Calculated properties

Crystal, Symmetry, Method, Elastic constant C33 [GPa], Elastic constant C44 [GPa], Poisson's ratio (Hill average), Longitudinal speed of sound in a polycrystal [km/s], Transverse speed of sound in a polycrystal [km/s], Elastic Debye temperature [K]
BaRh2GeAs, I4mm, DFT-HSE06, 88.83, 36.95, 0.255, 4.259, 2.444, 291.3